First-principles data

1. Rb2TeSeS4 (P1), -2.4% uniaxial strain along [001]: DFT-HSE06 electron effective mass 0.92 electron masses
2. H4NI (P4/nmm): rev-vdW-DF2 shear modulus (Hill average) 8.14 GPa, Young's modulus (Hill average) 20.05 GPa, elastic constant C11 24.11 GPa, elastic constant C12 12.44 GPa, elastic constant C13 4.65 GPa
3. HfCuCd (P-62m): SevenNet-0 (machine-learned potential) (remark: doubtful: it relaxed to a cell whose proportions differ from the given one's by over 8%) shear modulus (Hill average) 17.64 GPa, Young's modulus (Hill average) 50.38 GPa, elastic constant C11 138.9 GPa, elastic constant C12 101.6 GPa, elastic constant C13 112.4 GPa, elastic constant C33 119.0 GPa
4. Ga4AlSb5 (Cm), -0.8% biaxial strain in the (11-20) plane: PET-MAD-S 1.6 (machine-learned potential) energy relative to the unstrained cell 1.231 meV/atom, mean in-plane stress, positive in tension -0.844 GPa